Computed values

compound & method & result \\
\hline
P6/mmm YGa$_2$(0001) on Fddd titanium disilicide (010), coincidence cell 4 & r²SCAN+rVV10 & work of separation 2.59 J m-2; shortest interatomic distance across the interface 2.79 Å; work function difference (film minus the substrate) -0.714 eV \\
Fddd RuAl$_2$(001) on R$\bar{3}$c aluminum fluoride (0001) & r²SCAN+rVV10 & work of separation 0.968 J m-2; shortest interatomic distance across the interface 1.85 Å; interface dipole -2.74 eV \\